Simulation summary

Task: estimate the DFT-LDA result for the (010) surface of Cs2AgNbS4 (space group Fddd) (17.6 Å film) (remark: doubtful: it includes the strain energy of another functional's geometry).
Answer: γ_surf 0.25 J m⁻²

Task: estimate the r2SCAN+rVV10 result for the orthorhombic intermetallic V11Fe (001) surface (space group Immm) (6.2 Å film).
Answer: γ_surf 3.16 J m⁻²

Q: What does HISS give for the tetragonal zirconium aluminum arsenide Zr4AlAs (101) surface (space group P4/mcc) (4.2 Å film) (remark: doubtful: it includes the strain energy of another functional's geometry)?
A: The γ_surf is 1.87 J m⁻².

Q: What does SevenNet-0 (machine-learned potential) give for the hexagonal nickel silicide Ni5Si (10-10) surface (space group P-62m) (14.7 Å film)?
A: The γ_surf is 1.86 J m⁻².

Task: estimate the r²SCAN result for the monoclinic barium thorium silver selenide Ba2ThAg2Se5 (010) surface (space group C2/m) (8.7 Å film).
Answer: γ_surf 0.63 J m⁻²

Task: estimate the HSE result for the monoclinic intermetallic Ag8Zn2Ga (110) surface (space group C2/m) (7.8 Å film) (remark: doubtful: it includes the strain energy of another functional's geometry).
Answer: γ_surf 0.95 J m⁻²

Task: estimate the r2SCAN+rVV10 result for the orthorhombic intermetallic TaPt2Ni (100) surface (space group Pmmn) (8.8 Å film).
Answer: γ_surf 2.59 J m⁻²

Q: What does GGA-PBEsol give for the tetragonal intermetallic AgIn4 (110) surface (space group I4/m) (14.6 Å film) (remark: doubtful: the cells may differ in a second way, such as a distortion that only some of them made, so their differences needn't come from the stated change)?
A: The γ_surf is 0.54 J m⁻².